{"formula": "α-quartz SiO2", "case": "S replacing O complexed with Al replacing Si (S_O–Al_Si), charge 0, C1 symmetry", "xc": "r2SCAN", "mean separation of the defect's aluminum atom from 3 neighbouring oxygen atoms [angstrom]": 1.705, "net integrated spin magnetization [μ_B]": 1}